formula  symmetry  system  functional  remark  result
monoclinic aluminum niobate  C2/m, #12  Se on the Al site, 1 in 6  HSE06 hybrid DFT  -  computed energy gap between occupied and unoccupied states 2.222 eV; net spin magnetization integrated over the cell 1 μ_B; largest local magnetic moment (spin contribution) 0.222 μ_B
Al₃B₅P₅As₃  P3m1, #156  Hg on the Al site (site 2 of 3), 1 in 9  HSE06 hybrid DFT  -  computed energy gap between occupied and unoccupied states 0.000 eV
Mg₃Pb₃P₂TeO₁₄  P321, #150  N on the O site (site 3 of 3), 1 in 28  r2SCAN meta-GGA  -  computed energy gap between occupied and unoccupied states 1.405 eV
In₄GaAlP₆  P3m1, #156  neutral P vacancy defect (site 4 of 6), 48-atom cell  r2SCAN meta-GGA  -  computed energy gap between occupied and unoccupied states 0.000 eV
In5Ga2P3Sb4  Cm  neutral In interstitial, 42-atom cell  HSE06 hybrid DFT  -  computed energy gap between occupied and unoccupied states 0.000 eV
ordered Zr₀.₅Ti₀.₅GeO₄  Cm, #8  neutral Ge vacancy defect (5-fold site), 36-atom cell  HSE06 hybrid DFT  -  computed energy gap between occupied and unoccupied states 0.587 eV; net spin magnetization integrated over the cell 4 μ_B; largest local magnetic moment (spin contribution) 0.823 μ_B
ordered CuIn₀.₅Ga₀.₅O₂  Imm2, #44  P on the O site (site 4 of 4), 1 in 16  HSE06 hybrid DFT  -  computed energy gap between occupied and unoccupied states 0.000 eV
CdGa₄Sb₄Se  Cm, #8  Te on the Sb site (site 2 of 4), 1 in 12  DFT-LDA  -  computed energy gap between occupied and unoccupied states 0.000 eV
KC₂N₂I  C2/m, #12  neutral N vacancy defect, 24-atom cell  DD-RSH-CAM  -  computed energy gap between occupied and unoccupied states 4.217 eV; net spin magnetization integrated over the cell 1 μ_B; largest local magnetic moment (spin contribution) 0.637 μ_B
YbMgSn  P31m  neutral Sn vacancy (next to 3 Mg and 6 Yb), 27-atom cell  HSE06 hybrid DFT  4f levels left out  computed energy gap between occupied and unoccupied states 0.000 eV
Sn₆S₂SeTe₃  C2/m, #12  -  mBEEF  -  computed energy gap between occupied and unoccupied states 0.000 eV
Sn₅Ge₃Si₄  P3m1, #156  O on the Ge site (next to 3 Ge and 1 Sn), 1 in 9  r2SCAN+D3(BJ)  -  computed energy gap between occupied and unoccupied states 0.000 eV
alpha-tungsten trioxide  P4/nmm, #129  Bi on the W site, 25% Bi  r2SCAN meta-GGA  -  computed energy gap between occupied and unoccupied states 0.000 eV
copper(II) tantalate  P1̄, #2  -  HSE06 hybrid DFT  not the ground state  computed energy gap between occupied and unoccupied states 3.495 eV; largest local magnetic moment (spin contribution) 0.779 μ_B
tin selenide  I4/mmm, #139  Bi on the Se site, 1 in 18  mBEEF  -  computed energy gap between occupied and unoccupied states 0.000 eV
RbCrSnSe₄  Pm, #6  -  DFT (PBEsol)  doubtful: the moment doesn't fit the electron count, so bands are partly filled on this k-mesh  computed energy gap between occupied and unoccupied states 0.000 eV